Computed values

formula & space group & functional & result \\
\hline
arsenopyrite-type FeSbS & - & G0W0 with spin-orbit coupling & theoretical band-gap energy 0.92 eV \\
CaCu$_{2}$O$_{4}$ & I4$_{1}$/a & DFT (r2SCAN) & mass density 5.02 g/cm³; energy above the convex hull of competing phases -73 meV per atom; cohesive energy 4.51 eV atom⁻¹ \\
Y4BiTe3 & I4/mmm & DFT-PBEsol & enthalpy of formation -1.29 eV atom⁻¹ \\
BiCu$_{7}$O$_{12}$ & Im$\bar{3}$ & DFT (r2SCAN) & shear modulus 94 GPa; Young's modulus E 244 GPa \\